First-principles data

[LDA] TiNb4Mo5 (P4/mmm) (remark: doubtful: it includes the strain energy of another functional's geometry): ΔH_f = -0.09 eV per atom
[PET-OMAD-S (machine-learned potential)] PtAu (Cmmm): ΔH_f = 0.06 eV per atom
[r2SCAN] Ni2Ge (dinickel germanide) (P63/mmc): ΔH_f = -0.25 eV per atom; vs observed: Ni2Ge (Pnma): formation enthalpy -111 kJ/mol
[PBEsol] Th2NAsO (Cm): ΔH_f = -2.32 eV per atom
[PET-OMat-S (machine-learned potential)] WCo (Pmma): ΔH_f = 0.05 eV per atom
[PBEsol] Y8C2BiSb3 (Amm2): ΔH_f = -0.84 eV per atom
[r2SCAN] FrAgCu2S2 (C2/c), ordered, space group C2/c: ΔH_f = -0.59 eV per atom
[r2SCAN] Ti4PdPtNi2Si4 (Pm): ΔH_f = -0.83 eV per atom
[PBEsol] Fe3Cu (P63/mmc): ΔH_f = 0.16 eV per atom
[WC] VFeCo6 (P-6m2) (remark: doubtful: it includes the strain energy of another functional's geometry): ΔH_f = -0.06 eV per atom
[PBEsol] Na4GaBr5 (C2/m): ΔH_f = -1.46 eV per atom
[r2SCAN] Sc2MnPt9 (I4/mmm), I4/mmm ordering, 67% unlike pairs (remark: not the ground state): ΔH_f = -0.91 eV per atom
[PBEsol] La2PdZnP2O2 (P-4m2): ΔH_f = -1.93 eV per atom
[vdW-DF-cx] WRu3FeSi5 (P4mm) (remark: doubtful: it includes the strain energy of another functional's geometry): ΔH_f = -0.45 eV per atom
[r2SCAN] Au3InSn3 (R-3): ΔH_f = -0.06 eV per atom
[PBEsol] ZrIr2Au (P4/mmm): ΔH_f = -0.59 eV per atom